{"formula": "cubic GaAs", "case": "As_Ga–V_Ga, charge -2, spin 1/2, about Cs symmetry", "xc": "DD-PBE0 on HSE06 geometries", "summed spin population Σρ(As) [electrons]": 0.81, "summed spin population Σρ(Ga) [electrons]": 0.19}
{"formula": "4H-SiC", "sg": "P63mc, #186", "case": "As_Si–Si_C, 4H polytype, charge 0, spin 1/2, on the hexagonal site of C and the quasi-cubic site of Si, about Cs symmetry", "xc": "PBEsol on HSE06 geometries", "remark": "this charge is never the stable one", "summed spin population Σρ(As) [electrons]": 0.13, "summed spin population Σρ(C) [electrons]": 0.48, "summed spin population Σρ(Si) [electrons]": 0.39}
{"formula": "zinc blende InP", "sg": "F-43m, #216", "case": "As_In defect, charge +1, spin 1/2, about Td symmetry", "xc": "HSE06 hybrid DFT", "summed spin population Σρ(As) [electrons]": 0.05, "summed spin population Σρ(In) [electrons]": 0.10, "summed spin population Σρ(P) [electrons]": 0.85}